First-principles data

## a-SiO2 slab with 4.1 surface OH per nm², (cyclopentadienyl)trimethoxohafnium adsorbed, surface cell area 1.45 nm²
transition-state theory on rev-vdW-DF2//r2SCAN+rVV10 results
remark: not checked against measurements; one patch of a glass that a learned potential made; the slab has a lower form
molecular desorption activation energy from the local Arrhenius slope at 250 °C: 1.26 eV
common logarithm of k_des in s⁻¹ for the molecularly adsorbed species leaving intact at 150 °C: 7.1
common logarithm of k_des in s⁻¹ for the molecularly adsorbed species leaving intact at 250 °C: 10.0
common logarithm of k_des in s⁻¹ for the molecularly adsorbed species leaving intact at 350 °C: 11.9

## bare W(110) surface, dichlorobis(cyclopentadienyl)hafnium adsorbed on a full inhibitor layer of butanethiol (bound by BuSH → C4H9* + S* + ½ H2; 2.7 per nm²), less one molecule per cell,, surface cell area 1.48 nm²
transition-state theory on optB88-vdW//r2SCAN+rVV10 results
remark: not checked against measurements; the inhibitors move aside, over an unknown barrier; with estimated vibrations
molecular desorption activation energy from the local Arrhenius slope at 250 °C: 1.19 eV
common logarithm of k_des in s⁻¹ for the molecularly adsorbed species leaving intact at 150 °C: 4.5
common logarithm of k_des in s⁻¹ for the molecularly adsorbed species leaving intact at 250 °C: 7.3
common logarithm of k_des in s⁻¹ for the molecularly adsorbed species leaving intact at 350 °C: 9.1